Formula  Case  Theory  Remark  Result
HF* → F* + H* elementary step on the (111) facet of TiSi2 in the C54 structure (Si termination, 15.4 F/nm² precoverage)  1.36 nm² surface supercell  harmonic transition-state theory on rev-vdW-DF2  this method missed its lab check on clean surfaces' barriers; the surface itself rearranges; the layer rearranges into a lower form than its reference; the layer has a lower arrangement that the search missed; counts from the reactant's rearranged layer; may include a further rebuilding of the surface  log10 of the rate constant of the forward reaction in s⁻¹ at 200 °C 7.2; log10 of the rate constant of the forward reaction in s⁻¹ at 300 °C 8.0; log10 of the rate constant of the forward reaction in s⁻¹ at 400 °C 8.6
the reaction N2O* → NO* + N* on Rh(111) precovered with 1.9 acac per nm²  1.57 nm² cell, acac: acetylacetonate  harmonic transition-state theory on r²SCAN+rVV10//rev-vdW-DF2  the same calculation in rev-vdW-DF2 missed its lab check on clean surfaces' barriers; the slab's lower magnetic state isn't used  log10 of the rate constant of the forward reaction in s⁻¹ at 200 °C 10.2; log10 of the rate constant of the forward reaction in s⁻¹ at 300 °C 10.6; log10 of the rate constant of the forward reaction in s⁻¹ at 400 °C 10.9; log10 of the backward rate constant in site⁻¹ s⁻¹ at 300 °C and unit coverages -7.3; log10 of the reactive sticking coefficient at 300 °C, neglecting site blocking by the layer 0.0
the reaction TaCl* → Ta* + Cl* on Al-terminated Al3Ta(110) precovered with 8.6 C per nm²  1.4 nm² cell  harmonic transition-state theory on optB88-vdW//rev-vdW-DF2  the same calculation in rev-vdW-DF2 missed its lab check on clean surfaces' barriers; the surface itself rearranges; the layer has a lower arrangement that the search missed; the saddle has no imaginary mode on a rigid slab; may include a further rebuilding of the surface  log10 of the rate constant of the forward reaction in s⁻¹ at 200 °C 3.5; log10 of the rate constant of the forward reaction in s⁻¹ at 300 °C 5.0; log10 of the rate constant of the forward reaction in s⁻¹ at 400 °C 6.1
the reaction AlH(CH3)2* → Al(CH3)2* + H* on Al-terminated γ-TiAl(110) precovered with 7.3 Br per nm²  1.37 nm² cell  harmonic transition-state theory on RPBE//rev-vdW-DF2  the surface itself rearranges; the layer has a lower arrangement that the search missed; the barrier may be too high, as the path starts above the reactants' lowest state; the saddle has no imaginary mode on a rigid slab; may include a further rebuilding of the surface  log10 of the rate constant of the forward reaction in s⁻¹ at 200 °C 0.0; log10 of the rate constant of the forward reaction in s⁻¹ at 300 °C 2.2; log10 of the rate constant of the forward reaction in s⁻¹ at 400 °C 3.7
the reaction MoO2Cl2* → MoO2Cl* + Cl* on Mo(110) precovered with 3.6 CH3 per nm²  1.12 nm² cell  harmonic transition-state theory on RPBE//rev-vdW-DF2  may be too fast, as any rise to the separated fragments isn't counted  log10 of the rate constant of the forward reaction in s⁻¹ at 200 °C 5.8; log10 of the rate constant of the forward reaction in s⁻¹ at 300 °C 7.0; log10 of the rate constant of the forward reaction in s⁻¹ at 400 °C 7.8
the reaction CH3CH2CH2* → CH3CHCH2* + H* on Hf/N-terminated HfN(100)  -  harmonic transition-state theory on r²SCAN+rVV10//rev-vdW-DF2  the same calculation in rev-vdW-DF2 missed its lab check on barriers  log10 of the rate constant of the forward reaction in s⁻¹ at 200 °C 2.7; log10 of the rate constant of the forward reaction in s⁻¹ at 300 °C 4.5; log10 of the rate constant of the forward reaction in s⁻¹ at 400 °C 5.8; log10 of the backward rate constant in site⁻¹ s⁻¹ at 300 °C and unit coverages 3.7
the reaction Ru(acac)2(CO)2* → Ru(acac)2(CO)* + CO* on Ru(0001) precovered with 7.5 O per nm²  1.59 nm² cell, acac: acetylacetonate  harmonic transition-state theory on r²SCAN+rVV10//rev-vdW-DF2  the same calculation in rev-vdW-DF2 missed its lab check on clean surfaces' barriers; may be too fast, as any rise to the separated fragments isn't counted  log10 of the rate constant of the forward reaction in s⁻¹ at 200 °C 8.3; log10 of the rate constant of the forward reaction in s⁻¹ at 300 °C 9.1; log10 of the rate constant of the forward reaction in s⁻¹ at 400 °C 9.6
the reaction Al(CH3CH(CH2)CH3)2(Cp)* → Al(CH3CH(CH2)CH3)(Cp)* + CH3CH(CH2)CH3* on Al/Cu-terminated η2-CuAl(001) (axes b < c < a)  -  harmonic transition-state theory on RPBE//rev-vdW-DF2  an adsorbate's ring lies on the surface, and has nearly left its metal; the reactant is unbound in this method, so this means little  log10 of the rate constant of the forward reaction in s⁻¹ at 200 °C 13.0; log10 of the rate constant of the forward reaction in s⁻¹ at 300 °C 13.1; log10 of the rate constant of the forward reaction in s⁻¹ at 400 °C 13.1
decomposition of AlH(CH3)2* to Al(CH3)2* + H* over Al/Ir-terminated IrAl(110) in the presence of preadsorbed atomic fluorine (9.8 atoms/nm²)  1.02 nm² surface supercell  harmonic transition-state theory on RPBE//rev-vdW-DF2  the surface itself rearranges; the layer rearranges into a higher form than its reference, and a lower one may exist; an adsorbed state may be short-lived; it may split as it lands; the layer has a lower arrangement that the search missed; the saddle has no imaginary mode on a rigid slab; the search may have missed a lower arrangement of the layer; may include a further rebuilding of the surface  log10 of the rate constant of the forward reaction in s⁻¹ at 200 °C 10.1; log10 of the rate constant of the forward reaction in s⁻¹ at 300 °C 10.7; log10 of the rate constant of the forward reaction in s⁻¹ at 400 °C 11.0
O atom transfer from adsorbed cyclo[C(CH2CH3)(O)CHCHCHCH] to the Ir(100) surface to leave adsorbed EtCp  -  harmonic transition-state theory on RPBE//rev-vdW-DF2  -  log10 of the rate constant of the forward reaction in s⁻¹ at 200 °C 7.4; log10 of the rate constant of the forward reaction in s⁻¹ at 300 °C 8.4; log10 of the rate constant of the forward reaction in s⁻¹ at 400 °C 9.1; log10 of the backward rate constant in site⁻¹ s⁻¹ at 300 °C and unit coverages 0.5
elementary step Si2H6(ads) → SiH3SiH2(ads) + H(ads) on CO-precovered (5.7 nm⁻²) δ-Ni2Si(100) with Ni termination, indexed in the b < a < c setting  1.05 nm² surface supercell  harmonic transition-state theory on rev-vdW-DF2  this method missed its lab check on clean surfaces' barriers; an adsorbate has partly split; it may split as it lands  log10 of the rate constant of the forward reaction in s⁻¹ at 200 °C 12.2; log10 of the rate constant of the forward reaction in s⁻¹ at 300 °C 12.4; log10 of the rate constant of the forward reaction in s⁻¹ at 400 °C 12.5
the reaction cyclo[CH(SiI)CHCHCHCH]* → cyclo[CH(Si)CHCHCHCH]* + I* on Co/Si-terminated CoSi2(110)  -  harmonic transition-state theory on r²SCAN+rVV10//rev-vdW-DF2  the same calculation in rev-vdW-DF2 missed its lab check on barriers  log10 of the rate constant of the forward reaction in s⁻¹ at 200 °C 11.2; log10 of the rate constant of the forward reaction in s⁻¹ at 300 °C 11.8; log10 of the rate constant of the forward reaction in s⁻¹ at 400 °C 12.2; log10 of the backward rate constant in site⁻¹ s⁻¹ at 300 °C and unit coverages 6.7
the reaction SiHCl3* → SiCl3* + H* on Si-terminated IrSi(011) (axes b < a < c) precovered with 3.8 PF3 per nm²  1.57 nm² cell  harmonic transition-state theory on RPBE//rev-vdW-DF2  may be too fast, as any rise to the separated fragments isn't counted; the reactant is unbound in this method, so this means little  log10 of the rate constant of the forward reaction in s⁻¹ at 200 °C -3.0; log10 of the rate constant of the forward reaction in s⁻¹ at 300 °C -0.6; log10 of the rate constant of the forward reaction in s⁻¹ at 400 °C 1.2
the reaction Ni(CO)4* → Ni(CO)3* + CO* on Si-terminated NiSi2(111) precovered with 5.2 CO per nm²  1.15 nm² cell  harmonic transition-state theory on optB88-vdW//rev-vdW-DF2  the same calculation in rev-vdW-DF2 missed its lab check on clean surfaces' barriers; the surface itself rearranges; may be too fast, as any rise to the separated fragments isn't counted  log10 of the rate constant of the forward reaction in s⁻¹ at 200 °C 6.2; log10 of the rate constant of the forward reaction in s⁻¹ at 300 °C 7.1; log10 of the rate constant of the forward reaction in s⁻¹ at 400 °C 7.7
the reaction RuCl(CO)* → Ru(CO)* + Cl* on Al/Ru-terminated RuAl(110)  -  harmonic transition-state theory on RPBE//rev-vdW-DF2  -  log10 of the rate constant of the forward reaction in s⁻¹ at 200 °C 7.6; log10 of the rate constant of the forward reaction in s⁻¹ at 300 °C 8.6; log10 of the rate constant of the forward reaction in s⁻¹ at 400 °C 9.4; log10 of the backward rate constant in site⁻¹ s⁻¹ at 300 °C and unit coverages 13.1
reaction CH2CHCH* + O* → CHCHCH* + OH* on the Pt(111) surface  -  harmonic transition-state theory on RPBE//rev-vdW-DF2  -  log10 of the forward rate constant in s⁻¹ at 200 °C, per site at unit coverages 1.4; log10 of the forward rate constant in s⁻¹ at 300 °C, per site at unit coverages 3.5; log10 of the forward rate constant in s⁻¹ at 400 °C, per site at unit coverages 5.0; log10 of the backward rate constant in site⁻¹ s⁻¹ at 300 °C and unit coverages 4.6
SiH3N(CH3)2* → SiH2N(CH3)2* + H* on I-precovered, Si-terminated NbSi2(10-12) (5.2 I/nm²)  1.53 nm² surface supercell  harmonic transition-state theory on rev-vdW-DF2  this method missed its lab check on clean surfaces' barriers; an adsorbed state may be short-lived; the surface itself rearranges; the layer rearranges into a higher form than its reference, and a lower one may exist; no saddle, as the path falls straight to the products; may be too fast, as any rise to the separated fragments isn't counted  log10 of the rate constant of the forward reaction in s⁻¹ at 200 °C 11.6; log10 of the rate constant of the forward reaction in s⁻¹ at 300 °C 11.9; log10 of the rate constant of the forward reaction in s⁻¹ at 400 °C 12.0
Ta(CH3O)5(NH)* dissociation into Ta(CH3O)4(NH)* + CH3O* on the nitrogen-terminated (10-11) surface of ε-TaN  -  harmonic transition-state theory on r²SCAN+rVV10//rev-vdW-DF2  the same calculation in rev-vdW-DF2 missed its lab check on barriers  log10 of the rate constant of the forward reaction in s⁻¹ at 200 °C 11.6; log10 of the rate constant of the forward reaction in s⁻¹ at 300 °C 11.8; log10 of the rate constant of the forward reaction in s⁻¹ at 400 °C 11.9; log10 of the backward rate constant in site⁻¹ s⁻¹ at 300 °C and unit coverages -0.5
reaction Al(N(CH3)2)2(CH3O)* → Al(N(CH3)2)(CH3O)* + N(CH3)2* on Al-terminated D023-ZrAl3(110)  -  harmonic transition-state theory on RPBE//rev-vdW-DF2  -  log10 of the rate constant of the forward reaction in s⁻¹ at 200 °C 8.1; log10 of the rate constant of the forward reaction in s⁻¹ at 300 °C 9.2; log10 of the rate constant of the forward reaction in s⁻¹ at 400 °C 10.0; log10 of the backward rate constant in site⁻¹ s⁻¹ at 300 °C and unit coverages 5.8; log10 of the probability of reaction per surface impingement from the gas at 300 °C 0.0
the reaction AlH3(N(CH3)3)* → AlH2(N(CH3)3)* + H* on Al-terminated θ-CuAl2(001) precovered with 0.5 iPr-amd per nm²  1.83 nm² cell, iPr-amd: N,N'-diisopropylacetamidinate  harmonic transition-state theory on RPBE//rev-vdW-DF2  may be too fast, as any rise to the separated fragments isn't counted  log10 of the rate constant of the forward reaction in s⁻¹ at 200 °C 8.0; log10 of the rate constant of the forward reaction in s⁻¹ at 300 °C 9.0; log10 of the rate constant of the forward reaction in s⁻¹ at 400 °C 9.7; log10 of the reactive sticking coefficient at 300 °C, neglecting site blocking by the layer -1.7
reaction Al(acac)Cl* → AlCl* + acac* on Al-terminated Ni2Al3(10-11)  acac: acetylacetonate  harmonic transition-state theory on r²SCAN+rVV10//rev-vdW-DF2  the same calculation in rev-vdW-DF2 missed its lab check on barriers; no saddle was found on the path  log10 of the rate constant of the forward reaction in s⁻¹ at 200 °C 1.2; log10 of the rate constant of the forward reaction in s⁻¹ at 300 °C 3.6; log10 of the rate constant of the forward reaction in s⁻¹ at 400 °C 5.3; log10 of the backward rate constant in site⁻¹ s⁻¹ at 300 °C and unit coverages 4.8
decomposition of SiH2Cl2* to SiH2Cl* + Cl* on Ni/Si-terminated NiSi(111) preloaded with 6.9 Cl/nm²  1.16 nm² surface supercell  harmonic transition-state theory on optB88-vdW//rev-vdW-DF2  the same calculation in rev-vdW-DF2 missed its lab check on clean surfaces' barriers  log10 of the rate constant of the forward reaction in s⁻¹ at 200 °C -4.3; log10 of the rate constant of the forward reaction in s⁻¹ at 300 °C -1.7; log10 of the rate constant of the forward reaction in s⁻¹ at 400 °C 0.2; log10 of the reactive sticking coefficient at 300 °C, neglecting site blocking by the layer -13.5
Si2Cl6* → SiCl2SiCl3* + Cl* on Co/Si-terminated CoSi(100) with 2.6 preadsorbed CH2CHCH2 per nm²  1.17 nm² surface supercell  harmonic transition-state theory on RPBE//rev-vdW-DF2  it may split as it lands; may be too fast, as any rise to the separated fragments isn't counted; the reactant is unbound in this method, so this means little  log10 of the rate constant of the forward reaction in s⁻¹ at 200 °C 11.3; log10 of the rate constant of the forward reaction in s⁻¹ at 300 °C 11.5; log10 of the rate constant of the forward reaction in s⁻¹ at 400 °C 11.7
SiIOC(CH3)(CHC(CH3)(O))* → acac* + SiI* over ScSi(010), Sc/Si termination, axes c < a < b  acac: acetylacetonate  harmonic transition-state theory on r²SCAN+rVV10//rev-vdW-DF2  the same calculation in rev-vdW-DF2 missed its lab check on barriers; close to its periodic image, so may depend on the cell's size; the path may rise further; the barrier may be far too high, as the path may not begin at the reactant's lowest pose; only an estimate, as no saddle converged; further bonds break past the saddle  log10 of the rate constant of the forward reaction in s⁻¹ at 200 °C 3.5; log10 of the rate constant of the forward reaction in s⁻¹ at 300 °C 5.1; log10 of the rate constant of the forward reaction in s⁻¹ at 400 °C 6.2; log10 of the backward rate constant in site⁻¹ s⁻¹ at 300 °C and unit coverages -2.7